| crystal | symmetry | system | functional | remark | result |
|---|---|---|---|---|---|
| substrate-free ZrO<sub>2</sub> film 4 cation layers thick, cut parallel to the (110) plane of the tetragonal P42/nmc crystal | - | Miller indices referred to a 3.6 × 3.6 × 5.2 Å cell, 2 H<sub>2</sub>O adsorbed per 26 Å² surface cell on each side | r2SCAN+rVV10 | not checked against measurements; sensitive to the arrangement of H; the k-mesh can miss a band edge | average ionization potential of the two surfaces 5.96 eV; mean of the top- and bottom-surface EAs 1.21 eV; calculated energy band gap (counting any surface states) 4.74 eV |
| alpha-alumina | No. 167 | C<sub>i</sub> center, spin state with total moment 1 μB for defect charge +1 and 0 μB for defect charge 0, metastable form of the defect at charge +1 | r2SCAN meta-GGA | one charge is never the lowest (negative U); such barriers missed their lab check, and real ones can be far lower | electron capture barrier E<sub>b</sub> (classical, CCD, initial charge state q = +1) 1.27 eV; electron capture barrier from Marcus theory (initial charge state +1) 1.36 eV; classical h⁺ capture barrier (CCD curve crossing, q<sub>initial</sub> = 0) 0.59 eV; Marcus barrier for hole capture in charge state 0 0.45 eV |
| Nb(110) with 4.9 Cl/nm² on the terrace | - | etch step *NbCl3 + *Cl → NbCl4(g) (the Nb is an adatom, and takes Cl from the terrace), 1.23 nm² supercell | rev-vdW-DF2//r2SCAN+rVV10 | not checked against measurements; the open-shell product is less sure | E<sub>a</sub>,overall (largest rise from any state to a later one, incl. desorption) 4.89 eV |
| TiCl<sub>4</sub> on (2×1) Si<sub>0.5</sub>Ge<sub>0.5</sub>(100) with the dimer dangling bonds saturated by hydrogen, one H per dimer atom | - | molecular adsorption, coverage 0.82 nm⁻² | r2SCAN+rVV10 | one random arrangement of the alloy | nearest nonbonded approach of adsorbate Ti to surface H 2.88 Å; largest change in titanium-chlorine bond length on adsorption 0.013 Å |